First-principles data

When Te$_3$Tl$_2$U in C2/m, No. 12 is calculated with r2SCAN+rVV10, the average Bader volume per Tl atom is 32.1 Å3, the average Bader volume per U atom is 23.5 Å3 and the average Bader volume per Te atom is 42.0 Å3. We ran r²SCAN on BaPt2Si2 in C2/m and found that its average Bader volume per Ba atom is 27.6 Å3, its average Bader volume per Pt atom is 24.6 Å3 and its average Bader volume per Si atom is 17.8 Å3. We ran r²SCAN on Sc7Pd2Se2 in Imm2 and found that its average Bader volume per Sc atom is 13.9 Å3, its average Bader volume per Pd atom is 35.5 Å3 and its average Bader volume per Se atom is 29.6 Å3. When C$_6$H$_{16}$B$_{10}$ in P-1, No. 2 is calculated with r2SCAN+rVV10, the average Bader volume per C atom is 9.9 Å3, the average Bader volume per H atom is 9.6 Å3 and the average Bader volume per B atom is 5.9 Å3. When Ga$_3$PdY$_3$ in C2/m, No. 12 is calculated with r²SCAN, the average Bader volume per Y atom is 17.2 Å3, the average Bader volume per Pd atom is 25.0 Å3 and the average Bader volume per Ga atom is 26.2 Å3. We ran r²SCAN on Co$_6$Sc$_{12}$Sn in Im-3, No. 204 and found that its average Bader volume per Sc atom is 13.7 Å3, its average Bader volume per Co atom is 24.0 Å3 and its average Bader volume per Sn atom is 42.1 Å3. When Mg2ZnAl in Cm is calculated with r²SCAN, the average Bader volume per Mg atom is 7.2 Å3, the average Bader volume per Zn atom is 28.8 Å3 and the average Bader volume per Al atom is 30.8 Å3. When Cu$_2$MgZn$_3$ in P6$_3$/mmc, No. 194 is calculated with r²SCAN, the average Bader volume per Mg atom is 5.6 Å3, the average Bader volume per Cu atom is 16.1 Å3 and the average Bader volume per Zn atom is 15.3 Å3. When IrLa$_6$Pd$_2$ in P2$_1$/c, No. 14 is calculated with r²SCAN, the average Bader volume per La atom is 30.7 Å3, the average Bader volume per Ir atom is 32.2 Å3 and the average Bader volume per Pd atom is 34.3 Å3. When As$_2$Na$_8$S in C2/m, No. 12 is calculated with r²SCAN, the average Bader volume per Na atom is 11.2 Å3, the average Bader volume per As atom is 60.7 Å3 and the average Bader volume per S atom is 49.8 Å3. When Co$_2$Ga in I4/mmm, No. 139 is calculated with r²SCAN, the average Bader volume per Co atom is 11.6 Å3 and the average Bader volume per Ga atom is 12.1 Å3. When AuCoSc$_4$ in C2/c, No. 15 is calculated with r²SCAN, the average Bader volume per Sc atom is 13.9 Å3, the average Bader volume per Co atom is 25.6 Å3 and the average Bader volume per Au atom is 40.5 Å3. We ran r2SCAN+rVV10 on BiLa$_3$Ru in Pm, No. 6 and found that its average Bader volume per La atom is 26.8 Å3, its average Bader volume per Ru atom is 28.6 Å3 and its average Bader volume per Bi atom is 45.1 Å3. We ran r²SCAN on Cr$_2$Ga$_6$Zr$_3$ in Pmmn, No. 59 and found that its average Bader volume per Zr atom is 15.4 Å3, its average Bader volume per Cr atom is 13.8 Å3 and its average Bader volume per Ga atom is 19.1 Å3. When ThCr2Si2-type As$_2$BaPd$_2$ is calculated with r²SCAN, the average Bader volume per Ba atom is 24.5 Å3, the average Bader volume per Pd atom is 19.5 Å3 and the average Bader volume per As atom is 21.5 Å3. We ran r2SCAN+rVV10 on C$_{13}$H$_9$NO$_4$ in P-1, No. 2 and found that its average Bader volume per C atom is 9.6 Å3, its average Bader volume per H atom is 6.1 Å3, its average Bader volume per O atom is 15.0 Å3 and its average Bader volume per N atom is 6.9 Å3. We ran r2SCAN+rVV10 on Fr2LiEuBr6 in Fm-3m and found that its average Bader volume per Fr atom is 42.8 Å3, its average Bader volume per Li atom is 3.9 Å3, its average Bader volume per Eu atom is 17.7 Å3 and its average Bader volume per Br atom is 39.1 Å3. When Y2Pd9Sb in P4/mmm is calculated with r²SCAN, the average Bader volume per Y atom is 13.2 Å3, the average Bader volume per Pd atom is 17.6 Å3 and the average Bader volume per Sb atom is 17.1 Å3. We ran r²SCAN on CaGaRhY in Amm2, No. 38 and found that its average Bader volume per Ca atom is 14.7 Å3, its average Bader volume per Y atom is 18.2 Å3, its average Bader volume per Rh atom is 32.0 Å3 and its average Bader volume per Ga atom is 28.1 Å3. When C$_{13}$H$_{10}$N$_4$S in C2/c, No. 15 is calculated with r2SCAN+rVV10, the average Bader volume per C atom is 10.7 Å3, the average Bader volume per H atom is 6.4 Å3, the average Bader volume per N atom is 11.3 Å3 and the average Bader volume per S atom is 31.7 Å3. When Ba$_2$NbO$_6$Sb in Pmmn, No. 59 is calculated with r²SCAN, the average Bader volume per Ba atom is 24.4 Å3, the average Bader volume per Nb atom is 9.2 Å3, the average Bader volume per Sb atom is 17.0 Å3 and the average Bader volume per O atom is 14.5 Å3. When AsCa$_2$Pt$_3$ in R-3m, No. 166 is calculated with r²SCAN, the average Bader volume per Ca atom is 12.8 Å3, the average Bader volume per Pt atom is 22.5 Å3 and the average Bader volume per As atom is 18.4 Å3. We ran r2SCAN+rVV10 on Ba4InI2Br in P2/m and found that its average Bader volume per Ba atom is 32.7 Å3, its average Bader volume per In atom is 60.4 Å3, its average Bader volume per I atom is 53.7 Å3 and its average Bader volume per Br atom is 41.7 Å3. When Be$_2$F$_8$Rb$_3$Tl in P-3m1, No. 164 is calculated with r²SCAN, the average Bader volume per Rb atom is 26.7 Å3, the average Bader volume per Tl atom is 28.8 Å3, the average Bader volume per Be atom is 1.3 Å3 and the average Bader volume per F atom is 16.9 Å3.